Calculated properties

Crystal & Space group & Case & Method & Remark & Result \\
\hline
a-HfO2 (6.7 OH/nm²) & - & reaction [C4H9S]* + HfI4 → I* + [C4H9S]HfI3 at a full inhibitor layer of butanethiol (bound by BuSH + OH* → C4H9S* + H2O; 3.3 per nm²), lateral cell area: 1.19 nm² & ωB97M-V//r²SCAN+rVV10 & not checked against measurements; from a constrained structure, not a true saddle; one patch of a glass that a learned potential made & saddle-point energy relative to the isolated reactants -0.86 eV; activation energy Ea referenced to the adsorbed state 0.70 eV \\
fcc copper & - & substitutional Mn & GGA-PBEsol & this method missed its lab check & relaxation volume 2.2 Å^3; formation energy sensitivity to equibiaxial tensile strain in the (111) plane, ∂E_form/∂ε -30 meV/%; ∂E_form/∂ε for [100] uniaxial loading with free lateral relaxation, tensile strain positive -4 meV/% \\
zb-GaN:Ca,Hf with Ca on 8.33% and Hf on 8.33% of cation sites & - & σ = 0, single SQS configuration, Ga40Ca4Hf4N48 & r²SCAN & not checked against measurements & relative energy (wurtzite phase = 0) 30.3 meV per formula unit \\
Ba5Al5Sn & #187 & r2SCAN-relaxed structure & r²SCAN + Boltzmann transport with a constant mean free path & this method missed its lab check & apparent Hall density at T = 295 K based on the magnitude of the average RH 0.891 ×10²² cm⁻³; Hall mobility μH at 295 K per nanometer of mean free path 1.49 cm²/Vs \\
a-InGaZnO (In:Ga:Zn = 3:1:2) & - & O atom (bonded to 3 In and 1 Zn at 1.92 to 2.28 Å), non-defective cell, melt-quench realization 1 & HSE06 on r²SCAN geometries & such values missed their lab check; a learned potential made the glass & ¹⁷O C_Q -1.74 MHz \\
F-43m 3C-SiC with 0.926% Te occupancy of the C site (4.5×10²⁰ cm⁻³) & - & neutral dopants in a periodic supercell, undoped r2SCAN lattice parameters, without SOC & TASK on r²SCAN geometries & not checked against measurements & doping-induced valence band edge shift (aligned at the host cores) 0.001 eV; spectral weight retained by the valence band edge 97 %; projection of the VBM state onto Te 2.5 %; conduction-band shift ΔEc relative to the undoped crystal, aligned at the host cores -0.115 eV; Bloch character retained by the conduction band edge 97 %; Te contribution to the conduction band minimum 1.7 % \\
SiI4 adsorbed on a bare anatase TiO2(101) slab & - & coverage 0.86 × 10¹⁴ cm⁻², molecular state & HSE06-D3//r²SCAN+rVV10 & not checked against measurements; at best metastable, as a reacted form is lower in r2SCAN+rVV10 & E_ads (negative for stable adsorption) -1.66 eV \\
gaseous tetrakis(dimethylamido)zirconium (Zr(NMe2)4) & - & C atom (bonded to 3 H and N; one of 8 alike), molecule in isolation & PBEsol ΔSCF on r²SCAN+rVV10 geometries & its lab check passed, but lacked some of these elements & binding energy Eb of the carbon 1s level with respect to the vacuum level on a scale anchored to one measured peak 290.79 eV; C 1s core-level shift with respect to C bound to 4 H atoms in gaseous CH4 -0.05 eV \\